gaseous RhO(OH), name: hydroxooxorhodium
functional: ωB97X-D3(BJ)
Hirshfeld charge on the Rh atom: 0.53 e
Hirshfeld charge on the lone O on the central Rh: -0.30 e
Hirshfeld charge on the hydroxo ligand: -0.23 e
Hirshfeld spin population on the Rh atom: 1.36
Hirshfeld spin population on the lone O on the central Rh: 0.59
Hirshfeld spin population on the hydroxo ligand: 0.04

gaseous Rh(C2H4), name: (ethylene)rhodium
functional: ωB97X-D3(BJ)
Hirshfeld charge on the Rh atom: 0.21 e
Hirshfeld charge on the ethylene ligand: -0.21 e
Hirshfeld spin population on the Rh atom: 1.00
Hirshfeld spin population on the ethylene ligand: -0.01